compound; symmetry; case; method; remark; result
monolayer GaSe-type AlS on a polar monolayer of α-In2Se3; -; 2×2 on √3×√3 cells, rotated by 30°, the polar layer strained to fit, the polar layer's dipole away from GaSe-type AlS, which lies on its sixfold side; rev-vdW-DF2; not checked against measurements; "binding energy between the layers 13.40 meV/Å^2; interlayer distance between facing atomic planes 3.360 Å; ΔV (vacuum above minus vacuum below) -0.994 V"
baddeleyite-type HfO2; -; interstitial iridium, net spin 0 μB at charge +3 and 1 μB at charge +2; HSE06; "a lower electronic state was found; from an extrapolated curve; such barriers missed their lab check, and real ones can be far lower"; height of the crossing point above the initial-state minimum in the configuration coordinate diagram, electron capture at q = +3 0.25 eV
bare Si(100), with buckled dimers (p(2×2)); -; S atom (bonded to 2 O) of intact adsorbed SO2, coverage 0.85 per nm²; r2SCAN+rVV10; -; "shortest S–O bond 1.65 Å; longest S-O bond distance 1.66 Å; perpendicular height above the outermost heavy atom of the adsorbate-free substrate 1.9 Å"
monoclinic (P21/c) HfO2 with Zr on 50% of the cation sites, with the dopants filling adjacent cation planes in turn, normal to the polar phase's a axis; -; stress-free, Hf16Zr16O64 cell; LDA; not checked against measurements; energy relative to the polar orthorhombic Pca2_1 phase -44.3 meV per formula unit
amorphous SiO2 with 4.1 OH per nm²; -; "HfCl4 adsorbed on a full inhibitor layer of HCOOH (bound by HCOOH + OH* → CHO2* + H2O; 4.1 per nm²), 1.45 nm² cell"; rev-vdW-DF2//r2SCAN+rVV10; "not checked against measurements; one patch of a glass that a learned potential made; the slab has a lower form"; non-dissociative adsorption energy (negative if bound) -1.01 eV
4H-SiC(0001) surface with each topmost Si atom terminated by one OH group; -; gain peak (mostly the O-H stretch of hydrogen-bonded OH bonded to Si) in the infrared difference spectrum (after less before, reacting groups only, field normal to the surface, 20 cm-1 line width) of the step O-H* + SiMe3(NMe2) → O-SiMe3* + HNMe2, 1.0 nm² cell; r2SCAN+rVV10; "an idealized termination; the product may have lower forms"; band position (harmonic approximation) 3739 cm⁻¹
Ru2Al3; I4/mmm; interstitial F, most stable site, F next to 3 Al and 1 Ru, F taken from HF with release of H2; r2SCAN; not checked against measurements; "heat of solution without zero-point correction 2.53 eV; heat of solution with zero-point correction 2.47 eV"
t-Hf0.5Zr0.5O2:La (P42/nmc) with 18.8% La on the cation sublattice and 4.69% charge-compensating V_O on the O sublattice; -; stress-free, one quasi-random Hf13Zr13La6O61 cell; r2SCAN+rVV10; "the tetragonal cell is distorted, and is tetragonal only on average; nearer to cubic than to tetragonal"; "ECN of O 3.3; mean bond length around O 2.168 Å"